ZnSeF (space group C2), +0.8% biaxial strain in the (001) plane by MACE-MPA-0+D3(BJ) (machine-learned potential) -> volume 20.3 Å^3/atom
Mg<sub>4</sub>BaGe<sub>2</sub>Si (space group P4/mmm) by SCAN+rVV10 -> volume 22.9 Å^3/atom